DFT results

Within r²SCAN+rVV10 with PBEsol's Born charges and ε∞, the Ruddlesden-Popper phase Sr5Ti4O13 with 1 Al-for-Ti and 1 Nb-for-Ti substitutions per 2 formula units (lowest-energy configuration found, zero stress, SG C2, ideal RP axes a ≤ b, single-domain, 0 K, strain held fixed) (remark: this method missed its lab check) is found to have a lowest principal static dielectric constant of 32.4, a second-largest eigenvalue of the total (electronic + ionic) dielectric tensor of 135 and a static dielectric constant κ along the highest-permittivity principal axis of 138.
Within r²SCAN+rVV10 with PBEsol's Born charges and ε∞, perovskite-phase SrTiO3 with 2 erbium substituted for titanium and 1 oxygen vacancy for every 8 formula units (lowest-energy config. found, stress = 0, SG P1, pseudocubic a ≤ b ≤ c, single domain, 0 K, const. strain) (remark: this method missed its lab check; the cell is polar, so this may be a frozen ferroelectric's response; omits the quantum motion that keeps real SrTiO3 non-polar) is found to have a lowest principal static dielectric constant of 26.4, a second-largest eigenvalue of the total (electronic + ionic) dielectric tensor of 33.1 and a static dielectric constant κ along the highest-permittivity principal axis of 39.6.